Computed values

CsNbS₂Se [P1̄] by r2SCAN+rVV10 -> shortest Nb–S distance 2.33 Å, nearest-neighbour Se–Se distance 2.45 Å, shortest Cs–S distance 3.48 Å
BaO₈SiV₂ [C2/m] by r2SCAN -> shortest V–O distance 1.66 Å, shortest Si–O distance 1.76 Å, shortest Ba–O distance 2.77 Å
Ga₃Ti₅ [P6₃/mcm] by r2SCAN -> shortest Ti–Ga distance 2.60 Å, nearest-neighbour Ti–Ti distance 2.65 Å
AgPt₅Si [P4/mmm] by r2SCAN -> shortest Pt–Si distance 2.44 Å, shortest Pt–Ag distance 2.78 Å
B₃LaO₁₀Yb₄ [Cm] by r2SCAN -> shortest B–O distance 1.38 Å, shortest Yb–O distance 2.27 Å, shortest La–O distance 2.34 Å
Ba₄BiOSb [I4mm] by r2SCAN+rVV10 -> shortest Ba–O distance 2.64 Å, shortest Ba–Sb distance 3.42 Å, shortest Ba–Bi distance 3.69 Å
Cs₂I₄Sr [C2/m] by r2SCAN+rVV10 -> shortest Sr–I distance 3.26 Å, shortest Cs–I distance 3.86 Å
VCoPd6 [P4/mmm] by r2SCAN -> nearest-neighbour Pd–Pd distance 2.71 Å, shortest V–Pd distance 2.71 Å, shortest Co–Pd distance 2.73 Å
Cl₂H₂Si [Fdd2] by r2SCAN+rVV10 -> shortest Si–H distance 1.47 Å, shortest Si–Cl distance 2.05 Å
CaCu₄Ni [P6̄m2] by r2SCAN -> shortest Ni–Cu distance 2.45 Å, nearest-neighbour Cu–Cu distance 2.46 Å, shortest Ca–Ni distance 2.89 Å
NiTiZn₂ [F4̄3m] by r2SCAN -> shortest Ni–Zn distance 2.57 Å, shortest Ti–Ni distance 2.57 Å, shortest Ti–Zn distance 2.57 Å
Cu₃ScSe₃ [R3̄] by r2SCAN -> shortest Cu–Se distance 2.40 Å, shortest Sc–Se distance 2.73 Å
Br₅CaK₂Tl [Cmc2₁] by r2SCAN+rVV10 -> shortest Ca–Br distance 2.84 Å, shortest Tl–Br distance 3.14 Å, shortest K–Br distance 3.17 Å
Ba₃Mg₂Sb₄ [C2/m] by r2SCAN+rVV10 -> nearest-neighbour Sb–Sb distance 2.84 Å, shortest Mg–Sb distance 2.87 Å, shortest Ba–Sb distance 3.47 Å
BDyNi₄ [P6/mmm] by r2SCAN -> shortest Ni–B distance 2.02 Å, nearest-neighbour Ni–Ni distance 2.46 Å, shortest Dy–B distance 2.85 Å, shortest Dy–Ni distance 2.85 Å
NbV₂ [P6₃/mmc] by r2SCAN -> nearest-neighbour V–V distance 2.51 Å, shortest Nb–V distance 2.90 Å
SnTa₂V₃ [P6₃/mmc] by r2SCAN -> nearest-neighbour V–V distance 2.36 Å, shortest V–Sn distance 2.67 Å, shortest Ta–Sn distance 2.97 Å
TaFe4Ni15 [P4/mmm] by r2SCAN -> shortest Fe–Ni distance 2.46 Å, nearest-neighbour Ni–Ni distance 2.48 Å, shortest Ta–Ni distance 2.51 Å
Br₃HgV [P1̄] by r2SCAN+U+rVV10 -> shortest V–Br distance 2.49 Å, nearest-neighbour Hg–Hg distance 3.54 Å
CuLaZn [Pmma] by r2SCAN -> shortest Cu–Zn distance 2.56 Å, shortest La–Cu distance 3.10 Å
BrS₃Tl [P1̄] by r2SCAN+rVV10 -> nearest-neighbour S–S distance 2.06 Å, shortest Tl–Br distance 3.11 Å
GaH₂O₁₀P₃ [P2₁/c] by r2SCAN -> shortest H–O distance 0.98 Å, shortest P–O distance 1.49 Å, shortest Ga–O distance 1.90 Å
Cl₂CsN₂O₆ [P1̄] by r2SCAN -> shortest N–O distance 1.24 Å, nearest-neighbour Cl–Cl distance 2.02 Å, shortest Cs–O distance 3.15 Å
Ba₄PtSn [C2/c] by r2SCAN -> shortest Ba–Pt distance 3.19 Å, shortest Ba–Sn distance 3.55 Å
B₄Cr₃Ta₂ [P2₁/c] by r2SCAN -> nearest-neighbour B–B distance 1.86 Å, shortest Cr–B distance 2.15 Å, shortest Ta–B distance 2.35 Å
Tb2Cu2In [P4/mbm] by r2SCAN -> nearest-neighbour Cu–Cu distance 2.53 Å, shortest Tb–Cu distance 2.88 Å, shortest Cu–In distance 3.00 Å
antifluorite Na₂Po by r2SCAN+rVV10 -> shortest Na–Po distance 3.21 Å
AgNb₁₃O₃₃ [C2] by r2SCAN -> shortest Nb–O distance 1.76 Å, shortest Ag–O distance 2.51 Å
C32H28F6N8O4Zn [P-1] by r2SCAN+rVV10 -> shortest C–H distance 1.08 Å, shortest C–O distance 1.24 Å, shortest C–N distance 1.32 Å, shortest C–F distance 1.35 Å, nearest-neighbour C–C distance 1.37 Å, shortest Zn–O distance 2.12 Å
TiCo2 [P63/mmc] by r2SCAN -> nearest-neighbour Co–Co distance 2.32 Å, shortest Ti–Co distance 2.74 Å
Ba₃In₉Zn₂ [Immm] by r2SCAN -> shortest Zn–In distance 2.83 Å, nearest-neighbour In–In distance 2.98 Å, shortest Ba–Zn distance 3.52 Å, shortest Ba–In distance 3.55 Å
Ac₂KNbO₆ [C2/m] by r2SCAN -> shortest Nb–O distance 1.83 Å, shortest Ac–O distance 2.45 Å, shortest K–O distance 2.66 Å